[r2SCAN] Si (Fd-3m), cleavage through a sheet of interstitial H in the (111) plane, 7.8 H per nm² or 1 per primitive cell of the plane, neutral cell, cut between atomic planes 2.36 Å apart, with H on the relaxed surface after cleaving (remark: may be a surface state): ionization energy from the highest occupied level of the H-containing surface = 4.55 eV